Calculated properties

| crystal | space group | functional | result |
|---|---|---|---|
| W3Mo | Pm-3n | r2SCAN | crystal density 16.72 g/cm^3; formation energy with respect to competing phases 131 meV per atom; atomisation energy per atom 7.26 eV/atom; DOS(E_F) 0.34 per eV per atom |
| Pa7LaO19 | R3m, #160 | r2SCAN | crystal density 9.20 g/cm^3; formation energy with respect to competing phases 15 meV per atom; atomisation energy per atom 7.66 eV/atom |